Computed values

When the Mg-Zn-Al compound MgZn2Al2 (No. 139) is calculated with r2SCAN meta-GGA, the electrons per atom (filled shells, Zn 3d) is 9.9, the band centre from the Fermi level (filled shells, Zn 3d) is -7.72 eV, the electrons per atom (filled shells, Al 3p) is 2.8 and the band centre from the Fermi level (filled shells, Al 3p) is -3.60 eV.
We ran r2SCAN meta-GGA on Ce2Np2S7 (Imm2) and found that its electrons per atom (filled shells, Ce 5d) is 1.9, its electrons per atom (filled shells, Ce 4f) is 1.1, its band centre from the Fermi level (filled shells, Ce 4f) is -0.68 eV, its electrons per atom (filled shells, Np 6d) is 2.2, its electrons per atom (filled shells, Np 5f) is 4.0 and its band centre from the Fermi level (filled shells, Np 5f) is -1.13 eV.
We ran r2SCAN meta-GGA on the sodium rhodium titanium sulfide Na3RhTi2S6 (No. 12) and found that its electrons per atom (filled shells, Rh 4d) is 7.8, its band centre from the valence band top (filled shells, Rh 4d) is -3.58 eV, its electrons per atom (filled shells, Ti 3d) is 2.7, its band centre from the valence band top (filled shells, Ti 3d) is -3.06 eV, its electrons per atom (filled shells, S 3p) is 4.8 and its band centre from the valence band top (filled shells, S 3p) is -4.15 eV.
When the Zr-Pt compound ZrPt (No. 63) is calculated with r2SCAN meta-GGA, the electrons per atom (filled shells, Zr 4d) is 2.9, the band centre from the Fermi level (filled shells, Zr 4d) is -2.79 eV, the electrons per atom (filled shells, Pt 5d) is 8.9 and the band centre from the Fermi level (filled shells, Pt 5d) is -4.10 eV.
When Ba2GeSe5Te (No. 36) is calculated with r2SCAN+rVV10, the electrons per atom (filled shells, Ba 5p) is 6.0, the band centre from the Fermi level (filled shells, Ba 5p) is -13.19 eV, the electrons per atom (filled shells, Ge 4s) is 1.5, the band centre from the Fermi level (filled shells, Ge 4s) is -8.78 eV, the electrons per atom (filled shells, Ge 4p) is 2.3 and the electrons per atom (filled shells, Te 5s) is 1.9.
We ran r2SCAN meta-GGA on the Pt-Zn-Ga compound PtZn2Ga (No. 194) and found that its electrons per atom (filled shells, Ga 4p) is 2.8 and its band centre from the Fermi level (filled shells, Ga 4p) is -3.97 eV.
When ThFe2Si2 (I4/mmm) is calculated with r2SCAN meta-GGA, the electrons per atom (filled shells, Th 6d) is 3.0, the band centre from the Fermi level (filled shells, Th 6d) is -3.02 eV, the electrons per atom (filled shells, Th 5f) is 0.5, the band centre from the Fermi level (filled shells, Th 5f) is -2.03 eV, the electrons per atom (filled shells, Fe 3d) is 6.8 and the band centre from the Fermi level (filled shells, Fe 3d) is -2.52 eV.
We ran r2SCAN meta-GGA on CSbV2 (No. 166) and found that its electrons per atom (filled shells, Sb 5p) is 3.5 and its band centre from the Fermi level (filled shells, Sb 5p) is -3.97 eV.
We ran r2SCAN meta-GGA on NaPd2PtSi2 (Imm2) and found that its electrons per atom (filled shells, Pd 4d) is 9.3, its band centre from the Fermi level (filled shells, Pd 4d) is -3.91 eV, its electrons per atom (filled shells, Pt 5d) is 9.1, its band centre from the Fermi level (filled shells, Pt 5d) is -4.03 eV, its electrons per atom (filled shells, Si 3p) is 2.9 and its band centre from the Fermi level (filled shells, Si 3p) is -4.46 eV.
We ran r2SCAN meta-GGA on V6C5 (P3112) and found that its electrons per atom (filled shells, V 3d) is 3.8, its band centre from the Fermi level (filled shells, V 3d) is -3.39 eV, its electrons per atom (filled shells, C 2p) is 3.3 and its band centre from the Fermi level (filled shells, C 2p) is -4.70 eV.
When Ca2Au2Sb (Immm) is calculated with r2SCAN+rVV10, the electrons per atom (filled shells, Au 5d) is 9.8, the band centre from the Fermi level (filled shells, Au 5d) is -5.18 eV, the electrons per atom (filled shells, Sb 5s) is 1.8, the band centre from the Fermi level (filled shells, Sb 5s) is -9.78 eV, the electrons per atom (filled shells, Sb 5p) is 4.4 and the band centre from the Fermi level (filled shells, Sb 5p) is -3.16 eV.
We ran r2SCAN+rVV10 on GeS3Ta (No. 62) and found that its electrons per atom (filled shells, Ge 4s) is 1.8, its band centre from the Fermi level (filled shells, Ge 4s) is -7.23 eV, its electrons per atom (filled shells, Ge 4p) is 1.9, its electrons per atom (filled shells, Ta 5d) is 3.8, its electrons per atom (filled shells, S 3p) is 4.4 and its band centre from the Fermi level (filled shells, S 3p) is -3.96 eV.
When the barium indium gallium germanide Ba2In4GaGe3 (No. 115) is calculated with r2SCAN meta-GGA, the electrons per atom (filled shells, Ge 4p) is 3.0 and the band centre from the Fermi level (filled shells, Ge 4p) is -3.07 eV.
We ran r2SCAN meta-GGA on the Ce-Co-Cd compound CeCoCd (No. 63) and found that its electrons per atom (filled shells, Cd 4d) is 9.9 and its band centre from the Fermi level (filled shells, Cd 4d) is -9.14 eV.
We ran r2SCAN+rVV10 on C9H15NOS (No. 2) and found that its electrons per atom (filled shells, N 2p) is 3.2, its band centre from the valence band top (filled shells, N 2p) is -3.83 eV, its electrons per atom (filled shells, S 3p) is 3.8 and its band centre from the valence band top (filled shells, S 3p) is -3.23 eV.
When the vanadium nitride V3N2 (No. 167) is calculated with r2SCAN meta-GGA, the electrons per atom (filled shells, V 3d) is 3.7, the band centre from the Fermi level (filled shells, V 3d) is -2.86 eV, the electrons per atom (filled shells, N 2p) is 4.1 and the band centre from the Fermi level (filled shells, N 2p) is -6.36 eV.
When the W-Ni-Rh-Pt compound WNi2RhPt2 (No. 26) is calculated with r2SCAN meta-GGA, the electrons per atom (filled shells, Pt 5d) is 8.9 and the band centre from the Fermi level (filled shells, Pt 5d) is -3.87 eV.
We ran r2SCAN+rVV10 on C12H24N6O6S4 (P-1) and found that its electrons per atom (filled shells, C 2p) is 2.7, its band centre from the valence band top (filled shells, C 2p) is -5.08 eV, its electrons per atom (filled shells, H 1s) is 0.6, its band centre from the valence band top (filled shells, H 1s) is -6.84 eV, its electrons per atom (filled shells, O 2p) is 4.9 and its band centre from the valence band top (filled shells, O 2p) is -3.59 eV.
We ran r2SCAN meta-GGA on the La-Pd-In compound La2Pd2In (No. 65) and found that its electrons per atom (filled shells, La 5d) is 2.0, its band centre from the Fermi level (filled shells, La 5d) is -2.23 eV, its electrons per atom (filled shells, La 4f) is 0.2, its band centre from the Fermi level (filled shells, La 4f) is -2.01 eV, its electrons per atom (filled shells, Pd 4d) is 9.2 and its band centre from the Fermi level (filled shells, Pd 4d) is -3.30 eV.
When CdCl2·2H2O (No. 12) is calculated with r2SCAN+rVV10, the electrons per atom (filled shells, Cl 3p) is 5.7 and the band centre from the valence band top (filled shells, Cl 3p) is -1.21 eV.
When the lanthanum palladium silicide LaPd2Si2 (No. 139) is calculated with r2SCAN meta-GGA, the electrons per atom (filled shells, La 5d) is 2.2, the band centre from the Fermi level (filled shells, La 5d) is -2.56 eV, the electrons per atom (filled shells, La 4f) is 0.2, the band centre from the Fermi level (filled shells, La 4f) is -2.29 eV, the electrons per atom (filled shells, Pd 4d) is 9.2 and the band centre from the Fermi level (filled shells, Pd 4d) is -3.63 eV.
When the yttrium platinum gallium germanide YPt2GaGe (No. 129) is calculated with r2SCAN meta-GGA, the electrons per atom (filled shells, Ga 4p) is 2.4, the band centre from the Fermi level (filled shells, Ga 4p) is -3.65 eV, the electrons per atom (filled shells, Ge 4s) is 1.4, the band centre from the Fermi level (filled shells, Ge 4s) is -9.47 eV, the electrons per atom (filled shells, Ge 4p) is 2.8 and the band centre from the Fermi level (filled shells, Ge 4p) is -4.34 eV.
When CuPtS2Sb (No. 36) is calculated with r2SCAN meta-GGA, the electrons per atom (filled shells, Cu 3d) is 9.7, the band centre from the Fermi level (filled shells, Cu 3d) is -2.23 eV, the electrons per atom (filled shells, Pt 5d) is 8.7, the band centre from the Fermi level (filled shells, Pt 5d) is -4.61 eV, the electrons per atom (filled shells, Sb 5s) is 1.6 and the band centre from the Fermi level (filled shells, Sb 5s) is -10.32 eV.
When HgITe (No. 12) is calculated with r2SCAN+rVV10, the electrons per atom (filled shells, I 5p) is 5.5 and the band centre from the valence band top (filled shells, I 5p) is -2.09 eV.
When the thallium lanthanum actinium selenide Tl2LaAcSe4 (No. 10) is calculated with r2SCAN+rVV10, the electrons per atom (filled shells, Ac 6d) is 1.8, the electrons per atom (filled shells, Ac 5f) is 0.5, the band centre from the valence band top (filled shells, Ac 5f) is -2.74 eV, the electrons per atom (filled shells, Se 4p) is 4.6 and the band centre from the valence band top (filled shells, Se 4p) is -2.00 eV.
When La2Pt3Si5 (Ibam) is calculated with r2SCAN meta-GGA, the electrons per atom (filled shells, La 5d) is 2.3, the band centre from the Fermi level (filled shells, La 5d) is -3.28 eV, the electrons per atom (filled shells, La 4f) is 0.2, the band centre from the Fermi level (filled shells, La 4f) is -2.31 eV, the electrons per atom (filled shells, Pt 5d) is 8.9 and the band centre from the Fermi level (filled shells, Pt 5d) is -4.61 eV.
When the zirconium fluoride ZrF (No. 166) is calculated with r2SCAN+rVV10, the electrons per atom (filled shells, Zr 4d) is 2.7, the band centre from the Fermi level (filled shells, Zr 4d) is -2.44 eV, the electrons per atom (filled shells, F 2p) is 5.6 and the band centre from the Fermi level (filled shells, F 2p) is -8.43 eV.
When the La-Pd-Sn compound LaPd2Sn2 (No. 139) is calculated with r2SCAN meta-GGA, the electrons per atom (filled shells, Sn 5s) is 1.3, the band centre from the Fermi level (filled shells, Sn 5s) is -7.76 eV, the electrons per atom (filled shells, Sn 5p) is 2.8 and the band centre from the Fermi level (filled shells, Sn 5p) is -2.79 eV.
We ran r2SCAN meta-GGA on the Mn-Pd-Ga compound Mn2Pd3Ga (No. 65) and found that its electrons per atom (filled shells, Ga 4p) is 2.4 and its band centre from the Fermi level (filled shells, Ga 4p) is -3.98 eV.
We ran r2SCAN meta-GGA on Pd8In2Ga (Immm) and found that its electrons per atom (filled shells, Pd 4d) is 9.4, its band centre from the Fermi level (filled shells, Pd 4d) is -2.68 eV, its electrons per atom (filled shells, In 5s) is 1.1, its band centre from the Fermi level (filled shells, In 5s) is -6.21 eV, its electrons per atom (filled shells, In 5p) is 1.9 and its band centre from the Fermi level (filled shells, In 5p) is -3.60 eV.
We ran r2SCAN+rVV10 on Na3SbSc2Te6 (No. 12) and found that its electrons per atom (filled shells, Sc 3d) is 1.6, its band centre from the valence band top (filled shells, Sc 3d) is -1.99 eV, its electrons per atom (filled shells, Sb 5s) is 1.9, its band centre from the valence band top (filled shells, Sb 5s) is -8.42 eV, its electrons per atom (filled shells, Sb 5p) is 2.6 and its electrons per atom (filled shells, Te 5s) is 1.8.
When the yttrium rhodium iridium boride Y2Rh2Ir3B4 (No. 69) is calculated with r2SCAN meta-GGA, the electrons per atom (filled shells, B 2p) is 2.5 and the band centre from the Fermi level (filled shells, B 2p) is -4.89 eV.